First-principles data

non-crystalline Si<sub>3</sub>N<sub>4</sub> with 4.3 surface NH<sub>2</sub> and 4.3 surface NH per square nanometer, reaction [C5H7O2]* + MoOF4 → F* + [C5H7O2]MoOF3 at a full inhibitor layer of acetylacetone (enol) (bound by Hacac + NH2* → C5H7O2* + NH3; 3.4 per nm²), 1.16 nm² cell by r²SCAN+rVV10 (remark: not checked against measurements; its edge-sharing tetrahedra may be unusually reactive; one patch of a glass that a learned potential made; the slab has a lower form) -> transition-state energy (relative to the separated reactants) 1.87 eV, activation barrier (from the adsorbed state) 3.18 eV, reaction energy (from the separated reactants to the adsorbed products) -0.76 eV, reaction energy (from the separated reactants to the separated products) -0.81 eV
non-crystalline SiO<sub>2</sub> with 4.1 surface OH groups per square nanometer, reaction O-H* + Ru(C6H6)(chd) → O-Ru(C6H6)(chd·H)* (Ru(C6H6)(chd) = (benzene)(1,3-cyclohexadiene)ruthenium) at a full inhibitor layer of bis(dimethylamino)dimethylsilane (bound by SiMe2(NMe2)2 + H* → SiC4H12N* + C2H7N; 2.1 per nm²), 1.45 nm² cell by r²SCAN+rVV10 (remark: not checked against measurements; one patch of a glass that a learned potential made; the slab has a lower form) -> transition-state energy (relative to the separated reactants) 1.52 eV, activation barrier (from the adsorbed state) 2.29 eV, shift of the transition-state energy by the inhibitor (inhibited less uninhibited surface, each at its best site) 1.85 eV, reaction energy (from the separated reactants to the adsorbed products) 0.64 eV